r2SCAN+rVV10 gives gallium-doped ZrO$_2$, antipolar orthorhombic phase (Pbca), 6.25% of cation sites doped, 1.56% of oxygen sites vacant as compensation (epitaxial constraint: polar phase (001), biaxial strain -1%, orientation of lowest energy for this phase, 1 SQS, Zr$_{30}$Ga$_2$O$_{63}$) a volume per cation site of 33.22 Å^3 and an average in-plane stress (positive = tensile, negative = compressive) of -2.4 GPa.
r2SCAN+rVV10 predicts that tetragonal (P42/nmc) HfO2 with La on 6.25% of the cation sites and compensating vacancies on 1.56% of the O sites (clamped to the polar phase's (001) plane at 0% biaxial strain, in its own lowest orientation, one quasi-random Hf30La2O63 cell) (remark: the tetragonal cell is distorted, and is tetragonal only on average) has a volume per cation site of 34.04 Å^3 and an average in-plane stress (positive = tensile, negative = compressive) of 1.8 GPa.
r2SCAN+rVV10 predicts that rock-salt Al$_{0.75}$Sc$_{0.25}$N co-doped with 2.08 at.% Ca and 2.08 at.% Si (cation basis) (0 GPa, Al$_{34}$Sc$_{12}$SiCaN$_{48}$ quasirandom supercell, single configuration) has a volume per cation site of 18.32 Å^3.
r2SCAN+rVV10 predicts that sphalerite-type AlN with Sr and Si occupying 8.33% and 8.33% of the cation sublattice, respectively (0 GPa, Al$_{40}$Sr$_4$Si$_4$N$_{48}$ quasirandom supercell, single configuration) has a volume per cation site of 21.88 Å^3.